* ZrPtS4 (zirconium platinum sulfide) (P2/c, monoclinic): rVV10 (remark: doubtful: it relaxed to a cell whose proportions differ from the given one's by over 8%) E − E(P2/m ordering) -10.93 meV per atom
* CuAl3P2Te2 (P-4m2): MACE-MPA-0 (machine-learned potential) bulk modulus K 67 GPa
* Lu2SeO5 (Aem2): r2SCAN+D3(BJ) density 7.782 g/cm³, mean distance to the closest neighbouring atom 1.897 Å, lattice parameter a 10.53 Å, lattice constant b 15.65 Å, lattice constant c 5.272 Å, mean first-shell distance at the Lu site 2.133 Å
* YRu12B6 (R-3m): DFT (r2SCAN) near-Fermi-level density of states (DOS, window half-width ≈ 0.4 eV) 0.684 states/eV per atom